Calculated properties

SnPd14Ti in P4/mmm, neutral Ti antisite on the Pd site (Ti_Pd) (site 3 of 5), relative to the pure elements, supercell of 32 atoms
functional: vdW-DF3-opt2
remark: doubtful: it includes the strain energy of another functional's geometry
defect formation energy: -2.4 eV

Al2PtCo2Mo3 in Pm, neutral Al antisite on the Pt site (Al_Pt), periodic cell with 32 atoms
functional: PBEsol
mean outward shift of the defect site's first shell of neighbours: -0.001 Å
largest shift of a host atom: 0.109 Å

TiMoS2Se2 in P3m1, neutral Ti vacancy, 24-atom cell, from the pure elements
functional: HSE06+D3(BJ)
remark: doubtful: it includes the strain energy of another functional's geometry
defect formation energy: 5.0 eV

BaPd2Ge in R-3m
functional: PET-OMAD-S (machine-learned potential)
remark: without LO-TO splitting
top optical phonon: 199 cm-1

AlCdAsSe in R3m, Sn substituting for Al (Sn_Al), 1 in every 7 substituted
functional: LAK
computed widest gap near the Fermi level: 1.589 eV
computed gap between filled and empty levels: 0.000 eV

Ti6NO in P-31c, neutral O vacancy (V_O), relative to the pure elements, supercell of 64 atoms
functional: MACE-MPA-0 (machine-learned potential)
defect formation energy: 5.9 eV

TaSr2O4 in I4/mmm
functional: PBEsol
volume: 14 Å³/atom

Zn2HgPbTe4 in Pmm2
functional: CAM-B3LYP
computed widest gap near the Fermi level: 3.559 eV
computed gap between filled and empty levels: 3.559 eV

AlCo2FeC in P2/m, Ni substituting for Fe (Ni_Fe), 1 in every 6 substituted
functional: r²SCAN
density of states within about 0.4 eV of the Fermi level: 0.516 states/eV per atom
spin polarisation near the Fermi level: -28.97 %
net spin moment of the cell: 22.22 μB
largest spin moment on one atom: 2.215 μB

InNiRuZr in F-43m, Hf substituting for Zr (Hf_Zr), 1 in every 8 substituted
functional: HSE06
substitution energy: 0.0 eV

SnW2Ta in Ama2
functional: vdW-DF-cx
remark: doubtful: it includes the strain energy of another functional's geometry
energy of mixing from W3Sn and Ta3Sn in the Pm-3n structure: -74.34 meV/atom

CsPo in P63/mmc
functional: PBEsol+D3
shear modulus (Hill average): 7.02 GPa
Young's modulus (Hill average): 18.23 GPa
elastic constant C11: 21.61 GPa
elastic constant C12: 14.08 GPa
elastic constant C13: 2.22 GPa
elastic constant C33: 61.29 GPa